DFT results

In at the fcc Cu Σ13 (320)[001] symmetric tilt boundary, one Cu atom replaced by solute per 0.69 nm² of GB, 1.3 Å from the boundary plane | r²SCAN (remark: this method missed its lab check) | energy change on moving the solute from a substitutional site in bulk Cu to the segregation site: -0.29 eV
Co at the Cu/TiN coincidence phase boundary with (111) planes facing each other and N-terminated TiN, solute coverage 1 atom per 0.66 nm², 4:3 coincidence cell, 30° rotation, TiN strained -2.4% and -2.4% | GGA-PBEsol (remark: not checked against measurements; an idealized interface, with no sites tried inside the TiN) | min E_seg vs. substitutional solute in bulk Cu (E_seg < 0: segregation favored): -0.32 eV
Si at the coincidence interface of Cu(111) with C-terminated 3C-SiC(-1-1-1), substituting on the most open Cu site, one solute atom per 0.72 nm², matched at 13:9 surface cells, rotated by 13.9°, SiC strained by -1.4% and -1.4% | r²SCAN (remark: not checked against measurements; an idealized interface, with no sites tried inside the SiC) | energy change on moving the solute from a substitutional site in bulk Cu to the segregation site: -0.02 eV
phosphorus at the coincidence-lattice interface of copper (111) with the tantalum-terminated (0001) face of WC-type TaN, solute replacing the most open Cu atom, one per 0.66 nm², 4:3 surface-cell coincidence, 30° rotation, strain on TaN -0.6% and -0.6% | r²SCAN (remark: not checked against measurements; an idealized interface, with no sites tried inside the TaN) | energy change on moving the solute from a substitutional site in bulk Cu to the segregation site: -0.68 eV
interfacial Pt in the Cu(111)/Si3N4(0001) coincidence interface (beta polymorph of Si3N4), solute coverage 1 atom per 0.50 nm², 9:1 coincidence cell, 0° rotation, Si3N4 strained -0.3% and -0.3% | RPBE (remark: not checked against measurements; an idealized interface, with no sites tried inside the Si3N4) | min E_seg vs. substitutional solute in bulk Cu (E_seg < 0: segregation favored): -0.16 eV